Calculated properties

1. Ni2TaAl (space group Fm-3m), partner: Al(111): r²SCAN+rVV10 work of adhesion to Al(111) by r2SCAN+rVV10 3.36 J/m², wetting ratio with Al(111) by r2SCAN+rVV10 1.53, energy of the interface with Al(111) by r2SCAN+rVV10 0.21 J/m²
2. DyZrP2 (space group R-3m), partner: Al(111): r²SCAN+rVV10 work of adhesion to Al(111) by r2SCAN+rVV10 1.13 J/m², wetting ratio with Al(111) by r2SCAN+rVV10 0.51, energy of the interface with Al(111) by r2SCAN+rVV10 0.99 J/m²
3. AuCu3-type YIn₃ (space group Pm-3m), partner: Al(111): r²SCAN+rVV10 work of adhesion to Al(111) by r2SCAN+rVV10 1.59 J/m², wetting ratio with Al(111) by r2SCAN+rVV10 0.72, energy of the interface with Al(111) by r2SCAN+rVV10 0.43 J/m²